Calculations on an In atom (bonded to 5 O; 3.88 Å from the defect) at an O vacancy (charge +2; the missing O was bonded to 3 In; nearest metals In at 2.3 Å, In at 2.5 Å, In at 2.7 Å, In at 3.2 Å and Ga at 3.5 Å) in InGaZnO4 (amorphous, quench rate = 270 K/ps) with r2SCAN (remark: such values missed their lab check, which had only other elements; a learned potential made the glass; the sign means little, as η is near 1) yield a quadrupole coupling C_Q of ¹¹⁵In of -126 MHz and a field-gradient asymmetry η of 0.94.